Relaxed structures from a DFT study of the gas-phase protolysis Ru(NH2)Cl3 + NH3 → Ru(NH2)2Cl2 + HCl

They can include metastable forms and fragments. Learned potentials proposed many of the starting structures.

A free molecule (3 Cl, 2 H, 1 N and 1 Ru atoms, triplet), relaxed in ωB97X-D3(BJ):
7
pbc="F F F"
Ru 0.023 0.436 0.617
Cl 1.947 -0.007 1.663
Cl -2.215 0.343 0.853
Cl 0.42 2.374 -0.286
N -0.033 -0.869 -0.64
H -0.926 -1.172 -1.015
H 0.784 -1.105 -1.191

The reactants' complex (3 Cl, 5 H, 2 N and 1 Ru atoms, singlet), relaxed in ωB97X-D3(BJ):
11
pbc="F F F"
Ru -0.113 0.752 -0.183
Cl 1.968 1.493 -0.028
Cl -1.03 2.806 0.308
Cl -1.312 0.507 -2.028
N -0.836 0.107 1.318
H -1.378 0.748 1.89
H -0.759 -0.843 1.66
N 0.748 -1.162 -0.654
H 0.572 -1.914 0.005
H 1.756 -1.042 -0.728
H 0.386 -1.452 -1.56
